Simulation summary

| Formula | Symmetry | System | Theory | Defect formation energy [eV] |
|---|---|---|---|---|
| Pt5CuP | P4/mmm, no. 123 | neutral V_Pt (12-fold site), 28-atom cell, from the pure elements | GGA-PBEsol | 1.26 |